Calculated properties

As2 B2 N1 Sb1 (Imm2), at 2 GPa by r²SCAN+D3(BJ) => lattice parameter a 2.823 Å, unit-cell edge length b 3.295 Å, lattice parameter c 19.00 Å, density 5.772 g cm⁻³, ⟨d_NN⟩ 1.941 Å, shortest B nearest-neighbour distance 1.610 Å